First-principles data

With optB88-vdW//rev-vdW-DF2, we obtain for the reaction Mo(EtCp)* + O* → Mo(cyclo[C(CH2CH2)CHCHCHCH])* + OH* on Mo(110) (remark: the same calculation in rev-vdW-DF2 missed its lab check) an activation energy relative to the separately adsorbed reactants of 1.96 eV. With optB88-vdW//rev-vdW-DF2, we obtain for the reaction Ti(N(CH3)2)3(Cp)* + H* → Ti(N(CH3)2)2(Cp)* + HN(CH3)2* on Si-terminated C49-TiSi2(021) (axes a < c < b) (remark: the same calculation in rev-vdW-DF2 missed its lab check; the saddle is only one stage's, and another may be higher; DFT didn't follow the whole path) an activation energy relative to the separately adsorbed reactants of 1.30 eV. With RPBE//rev-vdW-DF2, we obtain for CH3CHC(O)CHCHCHCH* + O* -> CH3CHC(O)CHCHCHC* + OH* on Ir (111) an activation energy relative to the separately adsorbed reactants of 1.45 eV. With rev-vdW-DF2, we obtain for CH2C(N)CH2O* + O* -> CH2C(N)CHO* + OH* on Cu (111) (remark: this method missed its lab check) an activation energy relative to the separately adsorbed reactants of 1.00 eV. Calculations on CH2CHCCH2* + O* -> CH2CCHCH* + OH* on Rh (111) with rev-vdW-DF2 (remark: this method missed its lab check) yield an activation energy relative to the separately adsorbed reactants of 1.44 eV. Calculations on the reaction cyclo[CH(O)CHCHCHCH]* + O* → cyclo[CCH(O)CHCHCH]* + OH* on Ru(10-15) with rev-vdW-DF2 (remark: this method missed its lab check) yield an activation energy relative to the separately adsorbed reactants of 1.56 eV. Calculations on AlH(CH3)2Cl* + NiCl* -> Al(CH3)2Cl* + NiHCl* on Al/Ni-terminated NiAl (110) with rev-vdW-DF2 (remark: this method missed its lab check; only an estimate, as no saddle converged) yield an activation energy relative to the separately adsorbed reactants of 0.07 eV. With r2SCAN+rVV10//rev-vdW-DF2, we obtain for the reaction of adsorbed Si3H8 with adsorbed Cl to form adsorbed SiH3SiH2SiH2 and adsorbed HCl on the Si-terminated (112) surface of MoSi2 in the tetragonal structure (remark: the same calculation in rev-vdW-DF2 missed its lab check) an activation energy relative to the separately adsorbed reactants of 1.47 eV. Calculations on the reaction CoCp(CO)2* + O* → Co(cyclo[CCHCHCHCH])(CO)2* + OH* on Co(0001) with RPBE//rev-vdW-DF2 yield an activation energy relative to the separately adsorbed reactants of 1.45 eV. Calculations on the reaction Al(CH3)* + H* → Al* + CH4* on Al/Rh-terminated RhAl(110) with rev-vdW-DF2 (remark: this method missed its lab check) yield an activation energy relative to the separately adsorbed reactants of 1.88 eV. With optB88-vdW//rev-vdW-DF2, we obtain for the reaction Ti(N(CH3)2)2Cl2* + H* → Ti(N(CH3)2)Cl2* + HN(CH3)2* on Al-terminated Al3Ti(110) (remark: the same calculation in rev-vdW-DF2 missed its lab check) an activation energy relative to the separately adsorbed reactants of 1.33 eV. Calculations on the reaction Ti(N(CH3)2)2Cl2* + Al(CH3)2Cl* → Ti(N(CH3)2)2Cl* + Al(CH3)2Cl2* on Al-terminated γ-TiAl(110) with optB88-vdW//rev-vdW-DF2 (remark: the same calculation in rev-vdW-DF2 missed its lab check; close to its periodic image, so may depend on the cell's size; further bonds break past the saddle) yield an activation energy relative to the separately adsorbed reactants of 0.86 eV. Calculations on the reaction TaCl2* + H* → TaCl* + HCl* on Al-terminated Al3Ta(110) with rev-vdW-DF2 (remark: this method missed its lab check; only an estimate, as no saddle converged) yield an activation energy relative to the separately adsorbed reactants of 1.96 eV. With optB88-vdW//rev-vdW-DF2, we obtain for *TaBr5 + *SiH3 → *TaBr4 + *SiH3Br on Si-terminated TaSi2(10-12) (remark: the same calculation in rev-vdW-DF2 missed its lab check; a lower path, on which other bonds change too, may exist; the barrier may be far too high, as the path may not begin at the reactant's lowest pose; only an estimate, as no saddle converged) an activation energy relative to the separately adsorbed reactants of 1.57 eV. Calculations on Al(C2H5)2* + ScCl3* -> Al(C2H5)2Cl* + ScCl2* on Al/Sc-terminated Al3Sc (111) with optB88-vdW//rev-vdW-DF2 (remark: the same calculation in rev-vdW-DF2 missed its lab check; a lower path, on which other bonds change too, may exist; only an estimate, as no saddle converged) yield an activation energy relative to the separately adsorbed reactants of 1.00 eV. With optB88-vdW//rev-vdW-DF2, we obtain for CH3N(CH2)CH2CH(CH3)O* + O* -> CH3N(CH)CH2CH(CH3)O* + OH* on Ni (111) (remark: the same calculation in rev-vdW-DF2 missed its lab check) an activation energy relative to the separately adsorbed reactants of 1.35 eV.